Calculated properties

| compound | system | functional | remark | E_seg^FS, interstitial solute from bulk RuAl to the TiN fracture surface (negative = bound) [eV] |
|---|---|---|---|---|
| RuAl(110)/TiN(111) CSL heterointerface (Ti-terminated TiN) with interstitial O | Γ = 1/1.64 atoms/nm², 13:21 interface supercell, twisted by 11.3°, TiN lattice strained 1.7% and -1.2% | DFT (r2SCAN) | not checked against measurements; an idealized interface, with no sites tried inside the TiN; the conductor would break within itself first | -4.65 |